First-principles data

[PBEsol] CoSi₂ (cobalt disilicide), (335) surface plane, structure: fluorite (C1), reconstruction: none, vicinal to: (111), terrace termination: full Si-Co-Si layer, edge termination: second lowest in PBEsol energy at mid-range μ, least coordinated atom: Si (CN 5), composition: stoichiometric (remark: not checked against measurements): surface energy = 2.1 J/m^2
[PBE0-D3(BJ) on r²SCAN+rVV10 geometries] hydrogenated amorphous silicon carbonitride (SiCN:H) with 21% H (modelled as Si46N32C26H28), one N2 molecule, at one cell's lowest site, centred 2.36 Å from the nearest atom of the undisturbed glass, closest contact N to H 2.20 Å (remark: not checked against measurements; the glass is a bond-switching model; for the intact gas, which may also react with the glass): solution energy (relative to the free gas, negative if bound) = -0.28 eV